Computed values

Q: What does HSE06 give for BaMg2Si2O7 in C2/c?
A: The total magnetic moment per atom is 0.00 Bohr magnetons per atom.

Task: estimate the r2SCAN+rVV10 result for MgZn3Te4 (magnesium zinc telluride) in P-4m2.
Answer: total magnetic moment per atom 0.00 Bohr magnetons per atom

Task: estimate the r2SCAN result for Li3MnH6 in R-3.
Answer: mass density 1.65 g/cc, decomposition energy ΔE_d (compound minus competing phases) 16 meV/atom and cohesive energy per atom 2.48 eV/atom

Task: estimate the r2SCAN result for SrEuRh4P4 (strontium europium rhodium phosphide) in P4/mmm.
Answer: mass density 7.44 g/cc, decomposition energy ΔE_d (compound minus competing phases) 69 meV/atom, cohesive energy per atom 4.99 eV/atom and DOS at E_F 0.47 per eV per atom